DFT results

- K2SbOF5 (C2/m): HSE06 calculated band gap 5.14 eV